Simulation summary

Calculations on the In3Se (11-20) surface [R-3m, no. 166] (5.9 Å film) with rev-vdW-DF2 yield a DOS within ~0.2 eV of E_F of 0.278 states/eV per atom.

With PBEsol, we obtain for the ScCaSb (100) surface [I4/mmm, no. 139] (6.7 Å film) a DOS within ~0.2 eV of E_F of 1.106 states/eV per atom.

Calculations on the Hf5Se4 (110) surface [I4/m, no. 87] (21.9 Å film) with HSE06 yield a DOS within ~0.2 eV of E_F of 0.368 states/eV per atom.

Calculations on the Ga2PdRu (110) surface [P4/mmm, no. 123] (4.3 Å film) with HSEsol (remark: doubtful) yield a DOS within ~0.2 eV of E_F of 0.579 states/eV per atom.

With mBEEF, we obtain for the ZnAuMgBa (11-20) surface [R3m, no. 160] (9.4 Å film) a DOS within ~0.2 eV of E_F of 0.671 states/eV per atom.

Calculations on AlZn4Sc5 [P4/mmm, no. 123] with PBEsol yield a DOS within ~0.2 eV of E_F of 0.838 states/eV per atom.

Calculations on the Pd2Ca5 (001) surface [C2/c, no. 15] (3.8 Å film) with r²SCAN yield a DOS within ~0.2 eV of E_F of 0.518 states/eV per atom.

With r²SCAN, we obtain for the (110) surface of B2 RhGa [Pm-3m] (6.4 Å film) a DOS within ~0.2 eV of E_F of 0.493 states/eV per atom.

Calculations on the (10-10) surface of In2Sn7 [P-31m] (14.8 Å film) with LDA yield a DOS within ~0.2 eV of E_F of 0.455 states/eV per atom.

With r2SCAN+rVV10, we obtain for the (001) surface of HfPdAu2 [Pmmn] (20.0 Å film) a DOS within ~0.2 eV of E_F of 0.442 states/eV per atom.

With r²SCAN, we obtain for the (110) surface of CaY8 [I4/mmm] (15.0 Å film) a DOS within ~0.2 eV of E_F of 2.095 states/eV per atom.

With r²SCAN, we obtain for the (001) surface of YNbSi [I4/mmm] (15.5 Å film) a DOS within ~0.2 eV of E_F of 0.765 states/eV per atom.

Calculations on the (10-10) surface of Cu7Zn2 [P-62m] (12.0 Å film) with r²SCAN yield a DOS within ~0.2 eV of E_F of 0.345 states/eV per atom.

With LDA, we obtain for Ca3Sr2Ba4 [C2/m, no. 12] a DOS within ~0.2 eV of E_F of 1.508 states/eV per atom.

With WC, we obtain for CoSc2Mg [P4/mmm, no. 123] a DOS within ~0.2 eV of E_F of 0.720 states/eV per atom, a spin polarization ratio near the Fermi energy of 1.29 % and a maximum atom-resolved spin moment of 0.586 μ_B.

With r²SCAN, we obtain for the SnPd5 (10-10) surface [R32, no. 155] (6.9 Å film) (remark: doubtful) a DOS within ~0.2 eV of E_F of 0.956 states/eV per atom.